First-principles data

With optB86b-vdW on r²SCAN geometries, we obtain for vacancy-assisted Pt migration in ruthenium monosilicide [Pm-3m] (substitutional on the Si site, paired with a Si vacancy, chemical potentials limited by the elemental phases or spontaneous vacancy formation, competing compounds neglected) (remark: the same calculation in r2SCAN missed its lab check; an upper bound; diffusion in real samples may be far faster) a Q with thermal equilibrium vacancies (Ru-rich limit) of 2.41 eV and a Q with thermal equilibrium vacancies (Si-rich limit) of 3.01 eV.